First-principles data

IrAl (CsCl prototype), Σ3 (112)[1-10] symmetric tilt grain boundary, Ru on Al site, substituted for the most compressed Al atom, one solute atom per 0.88 nm² of grain boundary by r2SCAN (remark: not checked against measurements) => E_seg relative to a substitutional site in bulk IrAl (negative if bound) -0.15 eV